DFT results

orthorhombic Sr2La2O5 (space group Cmce, orthorhombic)
functional: MACE-MPA-0 (machine-learned potential)
cell volume per atom: 16 Å3/atom

Ti2Sn (space group P63/mmc), Si substituting for Sn, 1 in 12
functional: r2SCAN
electronic density of states near the Fermi level (within about 0.4 eV): 0.777 states/eV per atom

cubic Ba2PoMnO6 (space group Fm-3m, cubic)
functional: vdW-DF-C09
remark: not the ground state
effective mass of electrons: 0.32 mₑ

tetragonal SrRuO3 (space group I4/mcm, tetragonal)
functional: r2SCAN
a: 5.520 Å
lattice constant c: 7.961 Å

orthorhombic KGa (space group Pnma, orthorhombic), neutral H_i, Ga-rich limit, 32-atom supercell
functional: PET-OMat-S (machine-learned potential)
energy of formation: 0.0 eV

tetragonal MnAgIn2Se4 (space group I-42m, tetragonal), neutral Ag_In, calculated in a cell of 32 atoms
functional: HSE06
total spin moment per cell: 18.75 Bohr magnetons
largest single-site spin moment (m_max): 4.498 Bohr magnetons

monoclinic Hf2CoAu (space group P21/m, monoclinic), (100) face, film 10.0 angstroms in thickness
functional: HISS
electronic density of states near the Fermi level (within about 0.2 eV): 0.672 states/eV per atom

monoclinic Pb4SnSe2Te3 (space group C2/m, monoclinic), (010) face, film 8.9 angstroms in thickness
functional: HISS
conduction band minimum below the vacuum level: 3.6 eV

trigonal TaNb2CN2 (space group P3m1, trigonal), Se_C (site 1 of 2), 1 out of 8
functional: SOGGA
remark: doubtful: it includes the strain energy of another functional's geometry
substitution energy E_sub: 4.3 eV

rhombohedral CdAl4P4Se (space group R3m, rhombohedral), neutral V_Al (site 4 of 4), calculated in a cell of 40 atoms
functional: SOGGA
total spin moment per cell: 1 Bohr magnetons
largest single-site spin moment (m_max): 0.120 Bohr magnetons

BaAg2In2 (space group P4/nmm)
functional: PBEsol
remark: without LO-TO splitting
top zone-centre optical mode: 149 cm⁻¹

BaPb2C2O6F2 (space group R-3m), sheet, 1 layer
functional: rVV10
heat of formation: -2.1 eV atom⁻¹

rhombohedral BaNi4O8 (space group R-3m, rhombohedral), W_Ni (site 1 of 2), dopant: W, 25%
functional: PBEsol+U
electronic density of states near the Fermi level (within about 0.4 eV): 0.231 states/eV per atom
spin polarization near the Fermi level: 99.91 %
total spin moment per cell: 4 Bohr magnetons
largest single-site spin moment (m_max): 1.335 Bohr magnetons

Sr2La4Sn3O2 (space group I4/mmm), (101) surface, 14.5 Å film
functional: r2SCAN+rVV10
WF: 2.6 eV

HfZr3Re8 (space group P3m1)
functional: r2SCAN
heat of formation: -0.4 eV atom⁻¹

orthorhombic TaWS4 (space group Pmma, orthorhombic)
functional: optPBE-vdW
electronic density of states near the Fermi level (within about 0.4 eV): 0.460 states/eV per atom